{"compound": "amorphous InGaZnO4 with a low mass density of 5.53 g cm⁻³", "system": "O atom (bonded to 1 In, 1 Ga and 2 Zn; to 1 In, 1 Ga and 1 Zn without the defect; 3.94 Å from the defect) at interstitial H (charge +1; as a hydroxyl; nearest metals Zn at 2.5 Å, In at 2.6 Å, Zn at 2.6 Å, Ga at 2.7 Å and Zn at 2.9 Å)", "method": "r²SCAN", "remark": "not checked against measurements; a learned potential made the glass; the structure isn't a minimum in HSE06; includes a lasting rearrangement of the glass; without the cell's charged background, about 0.2 eV higher per unit of positive charge; with the core hole its sign may differ", "initial-state contribution to the O 1s binding energy shift from the average over O atoms in the defect-free film [eV]": -0.05, "initial-state O 1s core-level binding energy shift relative to the same atom in the defect-free structure [eV]": 0.25}
{"compound": "amorphous In-Ga-Zn oxide (In:Ga:Zn = 3:1:2)", "system": "O atom (bonded to 2 In and 1 Zn; 2.85 Å from the defect) at an O vacancy (charge 0; the missing O was bonded to 1 In, 1 Ga and 2 Zn; nearest metals In at 1.4 Å, Zn at 1.8 Å, Zn at 2.6 Å, Ga at 3.0 Å and Ga at 3.6 Å)", "method": "r²SCAN", "remark": "not checked against measurements; a learned potential made the glass; with the core hole its sign may differ", "initial-state contribution to the O 1s binding energy shift from the average over O atoms in the defect-free film [eV]": 0.18, "initial-state O 1s core-level binding energy shift relative to the same atom in the defect-free structure [eV]": 0.14}
{"compound": "a-InGaO (In:Ga = 3:1)", "system": "O atom (bonded to 3 In and 1 Ga; 3.58 Å from the defect) at interstitial H (charge -1; as a hydroxyl; nearest metals In at 2.6 Å, In at 2.6 Å, In at 3.2 Å, Ga at 3.2 Å and In at 3.3 Å)", "method": "r²SCAN", "remark": "not checked against measurements; a learned potential made the glass; it may ionize in a larger cell; metals trap two of the electrons, and in HSE06 such forms are almost never as stable as charge +1; without the cell's charged background, about 0.2 eV higher per unit of positive charge; with the core hole its sign may differ", "initial-state contribution to the O 1s binding energy shift from the average over O atoms in the defect-free film [eV]": 0.60, "initial-state O 1s core-level binding energy shift relative to the same atom in the defect-free structure [eV]": -0.12}
{"compound": "a-InZnO (In:Zn = 2:1)", "system": "O atom (bonded to 2 In and 2 Zn; 2.75 Å from the defect) at an O vacancy holding one H (charge +1; as H on metal; the missing O was bonded to 3 In and 1 Zn; nearest metals Zn at 2.2 Å, In at 2.2 Å, In at 2.3 Å, In at 2.3 Å and Zn at 3.4 Å)", "method": "r²SCAN", "remark": "not checked against measurements; a learned potential made the glass; without the cell's charged background, about 0.2 eV higher per unit of positive charge; with the core hole its sign may differ", "initial-state contribution to the O 1s binding energy shift from the average over O atoms in the defect-free film [eV]": 0.45, "initial-state O 1s core-level binding energy shift relative to the same atom in the defect-free structure [eV]": 0.13}